DFT results

Calculations on a Si atom (in Br3Si; bonded to 3 Br, and to 3 O and Al of the surface) of reacted SiBr4 (split into Br3Si (on Al and O) and Br (on Al)) on bare α-Al2O3(0001) (coverage 0.73 per nm²) with HSE06 ΔSCF on r2SCAN+rVV10 geometries (remark: not checked against measurements; other products may be lower) yield a core-level Si 2p3/2 binding-energy shift (relative to Si bonded to 4 Br in gaseous SiBr4) of -0.88 eV.
Calculations on the gas-phase DEA pathway of WCl5(OH2) with WCl5⁻ as the ionic fragment and H2O as the neutral fragment with PBE0-D3(BJ)//ωB97X-D3(BJ) (remark: not checked against measurements) yield a thermochemical threshold energy at 0 K of -2.71 eV.